corundum-type Ti2O3 in R-3c, (11-20) surface, 10.1 Å film
functional: MVS
E_vac − E_VBM: 3.69 eV

lanthanum indium nitride (La6In2N), thin (111)-oriented layer, ≈12-Å-thick layer with the outermost In substituted by Ga, indices in the ordered crystal's lattice basis
functional: r2SCAN
DOS near EF (about ±0.2 eV): 1.134 states/eV per atom

Pb5S4Se in I4/m, (110) surface, 13.3 Å film
functional: HSE12
E_vac − E_VBM: 5.04 eV

Ta2VC2 in R-3m, (11-20) surface, 7.7 Å film
functional: HISS+SOC
remark: doubtful: it includes the strain energy of another functional's geometry
surface energy γ: 3.74 J m-2

ordered Cd0.25Hg0.5Zn0.25Te in P-42m, No. 111, Ag_Zn center, site fraction 1/4
functional: HSE06
remark: doubtful: it includes the strain energy of another functional's geometry
substitution energy E_sub: 1.37 eV

MoNCl3 in P-1, neutral Mo vacancy (site 2 of 2), 40-atom cell, from the pure elements
functional: rVV10
energy of formation: 7.14 eV

Ca2Pd3Si in R-3m, As substituting for Si, 1 in 4
functional: MS-PBEl
DOS near EF (about ±0.4 eV): 0.363 states/eV per atom

HfGeO4 in C2/c, No. 15
functional: PBEsol
remark: doubtful: it relaxed to a cell whose proportions differ from the given one's by over 8%
calculated width of the largest electronic gap close to EF: 4.221 eV
calculated E_gap (HOMO-LUMO): 4.221 eV

Co4Ni2Al9 in R3
functional: rMS-RPBEl
DOS near EF (about ±0.4 eV): 0.616 states/eV per atom

nickel tin arsenide (Ni2SnAs) in Pmmn, No. 59, In_Sn center, site fraction 1/8
functional: r2SCAN
unit-cell parameter a: 3.758 Å
cell length b: 5.050 Å
lattice parameter c: 6.493 Å
mean distance between the dopant and its 6 nearest neighbours: 2.663 Å
volumetric strain based on volume per atom: -0.021 %

Mg2Zn3S4Se in Cm, neutral Mg vacancy (next to 3 S and 1 Se), 30-atom cell
functional: DD-r²SCANH
calculated E_gap (HOMO-LUMO): 0.000 eV
largest atomic spin magnetic moment: 0.564 Bohr magnetons

Sn5Ge4Si3 in Cm, No. 8, neutral V_Si center (next to 3 Ge and 1 Si), 36-atom cell, chemical potentials of the pure elements
functional: optB88-vdW
remark: doubtful: it includes the strain energy of another functional's geometry
energy of formation: -0.53 eV